DFT-PBEsol gives fluorite CdF2 in Fm-3m (-3% uniaxial strain along [001], other dimensions held) a mean nearest-neighbor separation of 2.305 Å, a distance from fluorine to the closest atom in its first coordination shell of 2.305 Å and a maximum first-shell F–neighbour separation r_max of 2.305 Å. In the lab, CaS (Fm-3m) shows a band gap of 4.41 eV. PBE0 gives rock-salt CaS in Fm-3m a calculated Eg of 4.03 eV. AM05 predicts that Al3Cu in I4/mmm has a calculated Eg of 0.00 eV. DFT-PBE predicts that B2 cobalt aluminide (+1.5% [110] uniaxial strain) (remark: without LO-TO splitting) has a highest optical phonon frequency at Γ of 338 cm^-1. DFT-r2SCAN gives B1 niobium carbide (at 2 gigapascals) a near-Fermi-level density of states (DOS, window half-width ≈ 0.2 eV) of 0.343 states/eV per atom and a mean Fermi speed of 8.640 10⁵ m/s. PBE+D4 predicts that Ca3NSb in Pm-3m (-3% biaxial strain parallel to (111), zero out-of-plane strain) has an energy relative to the unstrained structure of 21.09 meV atom⁻¹ and a mean biaxial stress (tension positive) of -5.299 GPa. LAK gives NaCl-type mercury sulfide (remark: doubtful: it includes the strain energy of another functional's geometry) an E − EZB of 235.9 meV atom⁻¹. TPSS gives AlInN4Sc2 in R3m a directional harmonic mean hole mass ⟨1/mh*⟩⁻¹ of 0.604 m0. In experiments on unstrained CsBr (CsCl type, Pm-3m), the band gap is 7.3 eV (mostly low-temperature values). DFT-PBEsol predicts that CsBr (cesium bromide) in Pm-3m (constrained to the CsCl lattice) has a calculated Eg of 4.51 eV. Experimentally, Cu2O (Pn-3m) has a band gap of 2.0 eV (0 K). DFT-HSE06 predicts that cuprite cuprous oxide has a calculated minimum vertical band gap of 2.059 eV. DFT (LDA) gives TiNbMoRh in F-43m a near-Fermi-level density of states (DOS, window half-width ≈ 0.2 eV) of 0.521 states/eV per atom and a mean Fermi speed of 3.373 10⁵ m/s. Experiment gives unstrained SiC (cubic, F-43m) a smallest direct gap of 6.0 eV (300 K). PBE+D2 predicts that beta-silicon carbide (shear strain of +1.8% between the [001] and [110] directions) has a calculated minimum vertical band gap of 4.437 eV.